Calculated properties

[DFT-r2SCAN] LaAgZn2 (space group F-43m, #216): mean atomic volume = 21.1 Å^3/atom
[DFT-r2SCAN] Y3Mg3PdAu2 (space group P-62m, #189): EFG tensor eigenvalue Vzz for Pd = 1.21 ×10²¹ V/m², asymmetry parameter of the electric field gradient at Pd = 0.00, magnitude of the Pd quadrupole coupling constant = 19.3 MHz, highest NQR transition frequency for Pd = 5.80 MHz
[DFT-r2SCAN] Hf2Ti4In2N (space group I4/mmm, #139): 5d-projected electron count per Hf site in the occupied bands = 3.0, band center ε_5d − EF of occupied Hf states = -1.83 eV, 3d-projected electron count per Ti site in the occupied bands = 2.8, band center ε_3d − EF of occupied Ti states = -1.38 eV, 5s-projected electron count per In site in the occupied bands = 1.1, band center ε_5s − EF of occupied In states = -6.42 eV
[DFT-r2SCAN] Mg5InSn3 (space group P63/mcm): bare Drude plasma energy = 4.88 eV, lowest bare plasma energy over all polarisations = 4.17 eV, lowest bulk plasmon energy = 12.60 eV, −Re(ε)/Im(ε) at a wavelength of 633 nm = 0.93, αs (opaque sample) = 21 %, luminous transmittance T_lum for a 10 nm thin film = 14 %
[r²SCAN+rVV10] BaEuAg2As2 (space group P-3m1, #164): magnetic moment per atom = 1.17 Bohr magnetons per atom
[r²SCAN+U] orthoferrite EuFeO3 (space group Pnma, #62): bulk modulus = 183 GPa
[r²SCAN+rVV10] RbVP2S7 (space group C2, #5): maximum spin moment within an atomic sphere = 1.69 Bohr magnetons
[r²SCAN+U+rVV10] RbKCoBr4 (space group P2_1/m, #11): Bader volume averaged over Rb sites = 29.1 Å3, Bader volume averaged over K sites = 21.8 Å3, Bader volume averaged over Co sites = 13.7 Å3, Bader volume averaged over Br sites = 41.6 Å3
[DFT-r2SCAN] Nb3V3N (space group Fd-3m, #227) (remark: metallic, and in good metals electrons carry most of the heat): bulk-to-shear modulus ratio = 2.36, speed of sound (longitudinal) = 6.79 km/s, shear wave velocity = 3.53 km/s, average elastic wave velocity vm = 3.95 km/s, Debye temperature (ΘD) = 487 K, minimal lattice thermal conductivity (k_min) = 1.3 W/(m·K)
[r²SCAN+rVV10] K2Ag2SrCl6 (space group C2/m, #12): NN Ag–Cl separation = 2.44 Å, NN Sr–Cl separation = 2.86 Å, NN K–Cl separation = 3.07 Å
[r²SCAN+U] Ca9Y3Co4O24 (space group P1, #1): opposite-spin valence band edge below the VBM = 0.11 eV, opposite-spin conduction band edge above the CBM = 0.74 eV
[DFT-HSE06] Mn3Cr2Sb(PO4)6 (space group P1): theoretical band gap = 1.13 eV
[r²SCAN+rVV10] C12H19NO2 (space group Cc, #9): mh* along c = 3.1 m0, hole effective mass along a* = 16 m0, hole effective mass along the b axis = 48 m0
[r²SCAN+rVV10] BaIn6Bi2 (space group P4/mmm, #123): N(EF) = 0.44 per eV per atom
[r²SCAN+U] SrCo3(P2O7)2 (space group P2_1/c, #14): stiffness matrix element C44 = 48.8 GPa, stiffness matrix element C55 = 54.6 GPa, stiffness matrix element C66 = 53.1 GPa, stiffness matrix element C15 = -4.1 GPa, stiffness matrix element C25 = 9.6 GPa, stiffness matrix element C35 = 7.7 GPa
[DFT-r2SCAN] BaLa2Ru (space group R3m, #160): absorption cross section per unit volume of a small sphere in water from 400 to 700 nm = 17 μm²/μm³, absorption cross section per unit volume of a small sphere in water from 700 to 1350 nm = 6.0 μm²/μm³
[r²SCAN+U] CaMnO2 (space group P2_1/m, #11): 3d-projected electron count per Mn site in the occupied bands = 5.2, barycentre of the filled part of the Mn 3d band referenced to the valence band edge Ev = -2.65 eV, 2p-projected electron count per O site in the occupied bands = 5.3, barycentre of the filled part of the O 2p band referenced to the valence band edge Ev = -3.01 eV
[DFT-r2SCAN] Ni3Pd3Ge2Si (space group P-62m): reflectivity (450 nm) = 51 %, reflectivity (550 nm) = 52 %, reflectivity (633 nm) = 54 %, reflectivity (650 nm) = 54 %
[r²SCAN+rVV10] C26H26Cd2N4O10 (space group P-1, #2): convex hull distance ΔE_hull = 151 meV per atom, cohesive energy = 4.97 eV atom⁻¹, density ρ = 1.99 g/cm³
[r²SCAN+rVV10] La2RhAgBi4 (space group P-4m2, #115): ε2 at 0.5 eV excluding the intraband (Drude) term = 100, ε2 at 0.75 eV excluding the intraband (Drude) term = 55, ε2 at 1 eV excluding the intraband (Drude) term = 24, ε2 at 1.25 eV excluding the intraband (Drude) term = 15, ε2 at 1.5 eV excluding the intraband (Drude) term = 12, ε2 at 2 eV excluding the intraband (Drude) term = 14
[r²SCAN+rVV10] RbInP2Se7 (space group C2, #5): average net Bader charge per Rb atom = 0.85 e, average net Bader charge per In atom = 1.26 e, average net Bader charge per P atom = 0.52 e, average net Bader charge per Se atom = -0.45 e
[DFT-HSE06] CsPaH2Cl8 (space group P-1, #2): theoretical band gap = 4.25 eV
[DFT-r2SCAN] SrPdPt3B (space group P6/mmm, #191): L* = 80, colour parameter a* = -2, color parameter b* = 5, CIELAB chroma C* = 5
[r²SCAN shifted to the HSE06 gap] CdSO3-II (space group P21/c): direct absorption onset at α = 1 μm⁻¹ = 5.09 eV, theoretical absorption onset energy minus bandgap = 0.13 eV, direct absorption onset at α = 10 μm⁻¹ = 5.84 eV, direct-transition absorption coefficient α(589 nm) = 0.00 per μm, limiting efficiency of a 0.5-micrometre-thick solar cell based on the direct absorption spectrum = 0.0 %
[r²SCAN+U] Fe3Nb(PO4)6 (space group R3, #146): average net Bader charge per Fe atom = 2.10 e, average net Bader charge per Nb atom = 3.03 e, average net Bader charge per P atom = 3.91 e, average net Bader charge per O atom = -1.37 e
[DFT-r2SCAN] Sc4TiTa3N8 (space group R-3m, #166): bare Drude plasma energy = 6.17 eV, lowest bare plasma energy over all polarisations = 5.02 eV, lowest bulk plasmon energy = 3.04 eV, energy width of the transparent range above the plasmon = 0.00 eV, −Re(ε)/Im(ε) at a wavelength of 633 nm = 2.1, αs (opaque sample) = 25 %
[r²SCAN+rVV10] PdSbSe3 (space group P21/m): N(EF) = 0.70 per eV per atom
[DFT-r2SCAN] NbCo3Ga2 (space group P4/mmm, #123): mean imaginary part of the interband dielectric function from 800 to 2500 nm = 34
[DFT-r2SCAN] CoRhSn4 (space group C2/c, #15): 5p-projected electron count per Sn site in the occupied bands = 2.5, band center ε_5p − EF of occupied Sn states = -3.30 eV
[DFT-r2SCAN] Ba2HoCu3O6 (space group P4/mmm, #123) (remark: 4f levels left out; 4f moments left out): band gap pressure coefficient = 53.1 meV/GPa, theoretical band-gap deformation potential dE_g/d ln V = -5.11 eV, theoretical volume deformation potential of the minimum direct band gap = -6.47 eV, logarithmic volume derivative of the magnetic moment = -0.03, inverse volume compressibility = 96.2 GPa
[r²SCAN+U] Y4NiCr3O12 (space group P-1, #2): E_f = -3.05 eV atom⁻¹
[r²SCAN+rVV10] In2S5 (space group C2/c): Bader volume averaged over In sites = 17.6 Å3, Bader volume averaged over S sites = 26.4 Å3